DFT (LDA) run on Nb2Te [P4/nmm] finished: D(E) averaged from about 0.4 eV below to about 0.4 eV above EF = 0.687 states/eV per atom
DFT-PBEsol run on monoclinic FeAg₂CuO₄ [P2/m] (remark: doubtful: the moment doesn't fit the electron count, so bands are partly filled on this k-mesh) finished: D(E) averaged from about 0.4 eV below to about 0.4 eV above EF = 0.480 states/eV per atom, spin polarization near the Fermi level = -44.47 %, largest single-site spin moment (m_max) = 1.417 μ_B
DFT (LDA) run on YMn2Al2C [P4/mmm], neutral Al vacancy, 24-atom cell finished: D(E) averaged from about 0.4 eV below to about 0.4 eV above EF = 0.683 states/eV per atom, spin polarization near the Fermi level = -14.26 %, total magnetic moment per cell = 8.743 μ_B, largest single-site spin moment (m_max) = 1.423 μ_B
HSE03 run on trigonal HfZrCN [P3m1], neutral point defect Va_C (site 2 of 3), 36-atom host supercell finished: D(E) averaged from about 0.4 eV below to about 0.4 eV above EF = 0.221 states/eV per atom
DFT (LDA) run on trigonal ZrIrAs [P31m] (remark: doubtful: the average over energy may be far from the value at the Fermi level itself, and can even change the other way) finished: D(E) averaged from about 0.4 eV below to about 0.4 eV above EF = 0.622 states/eV per atom
r2SCAN+SOC run on hexagonal Ti₂ZnN [P6₃/mmc], point defect Bi_Ti, 6.25% Bi substitution finished: D(E) averaged from about 0.4 eV below to about 0.4 eV above EF = 0.449 states/eV per atom
SOGGA run on Si11C [P-4m2], Ge substituting for Si (site 4 of 6), 1 in 44 finished: D(E) averaged from about 0.4 eV below to about 0.4 eV above EF = 0.077 states/eV per atom
optPBE-vdW run on orthorhombic La₃IrO₇ [Cmcm], point defect Rh_Ir, 1 out of 4 finished: D(E) averaged from about 0.4 eV below to about 0.4 eV above EF = 0.384 states/eV per atom, spin polarization near the Fermi level = -41.36 %, total magnetic moment per cell = 7.931 μ_B, largest single-site spin moment (m_max) = 1.203 μ_B
TM run on rhombohedral HfZrCrMn₃ [R3m] (remark: doubtful) finished: D(E) averaged from about 0.4 eV below to about 0.4 eV above EF = 0.865 states/eV per atom, spin polarization near the Fermi level = 18.01 %, largest single-site spin moment (m_max) = 1.357 μ_B
DFT-HSE06 run on Pt2CuAl [P4/mmm], Ni substituting for Al, 1 in 8 finished: D(E) averaged from about 0.4 eV below to about 0.4 eV above EF = 0.233 states/eV per atom
DFT-HSE06 run on trigonal NbGe₂ (niobium digermanide) [P3₂12], point defect Zr_Nb, 1 out of 9 finished: D(E) averaged from about 0.4 eV below to about 0.4 eV above EF = 0.277 states/eV per atom
DFT-r2SCAN run on tetragonal TiTa₂Ru₅Al₂ [P4/mmm], point defect Fe_Ru (next to 8 Al), 4% Fe substitution finished: D(E) averaged from about 0.4 eV below to about 0.4 eV above EF = 0.358 states/eV per atom